Calculated properties

[GGA-PBEsol] monoclinic niobium sulfide Nb2S3 in P2_1/m, No. 11: cell volume per atom = 17.3 Å^3/atom
[PET-OMat-S (machine-learned potential)] tetragonal Ta2WTi intermetallic in P4/mmm, No. 123: second-order elastic constant C44 = 32.52 GPa, largest normal-mode wavenumber at the simulation cell's Brillouin-zone center = 224.0 cm⁻¹, Hill-averaged Poisson ratio = 0.393, aggregate compressional wave velocity VP = 3.975 km/s, vt (polycrystal) = 1.672 km/s, Debye temperature from elastic wave velocities = 217.3 K
[GGA-PBEsol] Mo2IrCo in I4/mmm: bulk elastic modulus = 310 GPa
[TM] tetragonal magnesium aluminum selenide MgAl2Se4 in P-42m, No. 111: calculated Eg = 2.35 eV
[r²SCAN] HfMn2P2 in I4/mmm: calculated Eg = 0.00 eV
[GGA-PBEsol] orthorhombic Ru2NiPt8Au intermetallic in Pmm2, No. 25, 2/2 SL (remark: doubtful): magnetic moment = 0.14 μ_B/atom
[r²SCAN] monoclinic Fe3CuSb4Te4 in Pm, No. 6 (remark: not the ground state): a = 6.205 angstrom, b lattice parameter = 4.335 angstrom, cell length c = 13.15 angstrom, density ρ = 5.767 g cm⁻³, average distance from each atom to its closest neighbor = 2.565 angstrom, cell angle beta (conventional cell) = 90.21 degrees
[r²SCAN] CoTeS in Pmn21: average DOS within approximately ±0.4 eV of the Fermi level = 0.262 states/eV per atom, spin polarization near the Fermi level = 96.55 %, maximum atom-resolved spin moment = 1.143 μ_B
[MACE-MPA-0+D3(BJ) (machine-learned potential)] YLuNb2O8 in C2, 1 + 1 superlattice: modulus of rigidity (Hill average) = 67.17 GPa, aggregate Young's modulus Y (VRH) = 175.7 GPa, largest normal-mode wavenumber at the simulation cell's Brillouin-zone center = 789.1 cm⁻¹, Hill-averaged Poisson ratio = 0.308, aggregate compressional wave velocity VP = 6.091 km/s, vt (polycrystal) = 3.208 km/s
[GGA-PBEsol] monoclinic Zr3Pt2Ni intermetallic in P2_1/m, No. 11: average DOS within approximately ±0.4 eV of the Fermi level = 0.752 states/eV per atom
[v2-sregTM] orthorhombic Mg4TiIn intermetallic in Amm2, No. 38: average DOS within approximately ±0.4 eV of the Fermi level = 0.748 states/eV per atom, spin polarization near the Fermi level = 10.83 %, maximum atom-resolved spin moment = 0.981 μ_B
[SevenNet-0+D3(BJ) (machine-learned potential)] Ag2SiTeSe2 in Cmc21 (remark: doubtful: it relaxed to a cell whose proportions differ from the given one's by over 8%): formation energy from the elements = -0.16 eV atom⁻¹